When NiFeCrO₄ (Imma, orthorhombic) (transition: Curie) is calculated with r2SCAN linear response, the Curie-Weiss temperature from linear response is -644 K and the linear-response magnon bandwidth W is 178 meV.
We ran DFT-PBE on Ta3Co2Si3 (Cmcm) and found that its calculated density is 11.16 g/cm³, its ΔE vs. competing phases is 26 meV per atom, its E_coh is 6.67 eV/atom and its total DOS at the Fermi energy is 0.61 per eV per atom.
When skutterudite IrSb₃ is calculated with DFT-r2SCAN, the magnetic moment per atom is 0.00 μ_B/atom.
We ran DFT-PBE on HfPdGa (P6̄m2, hexagonal) and found that its elastic shear modulus is 51 GPa and its modulus of elasticity is 137 GPa.
We ran DFT-PBE on Zr₂V₃Fe (R3̄m, rhombohedral) and found that its formation energy is -0.14 eV/atom.
We ran DFT-PBE on ZrTaW (Imma, orthorhombic) and found that its calculated density is 12.95 g/cm³, its E_coh is 7.65 eV/atom and its total DOS at the Fermi energy is 1.18 per eV per atom.
When Y2Os3Pt (P63/mmc) (no spin) is calculated with DFT-PBE, the calculated density is 14.25 g/cm³, the E_coh is 7.00 eV/atom and the total DOS at the Fermi energy is 0.63 per eV per atom.
We ran r2SCAN+U on Cs₂RbVCl₆ (Fm3̄m, cubic) and found that its calculated band-gap energy is 1.63 eV.
When Sr₃Rh(CN)₃ (P6₃/m, hexagonal) is calculated with DFT-r2SCAN, the formation energy is -0.73 eV/atom.
We ran r2SCAN+rVV10 on Hf₂ON₂ (I4̄2d, tetragonal) and found that its formation energy is -2.36 eV/atom.
We ran r2SCAN+rVV10 on ZrSeS (P3m1, trigonal) and found that its bulk modulus (K) is 36 GPa, its elastic shear modulus is 24 GPa and its modulus of elasticity is 60 GPa.
We ran r2SCAN+U on RbKMnAl₄O₉ (Cmcm, orthorhombic) and found that its calculated density is 3.80 g/cm³ and its ΔE vs. competing phases is 11 meV per atom.
When BaInPbH (P3m1, trigonal) is calculated with DFT-r2SCAN, the elastic shear modulus is 24.5 GPa.
We ran DFT-PBE on CaPt₂B (P6₂22, hexagonal) and found that its formation energy is -0.79 eV/atom.
We ran DFT-r2SCAN on LiMo3AsS5 (Cm) and found that its formation energy is -0.93 eV/atom.
When WCrP₂ (P6₃/mmc, hexagonal) is calculated with DFT-r2SCAN, the bulk modulus is 141 GPa.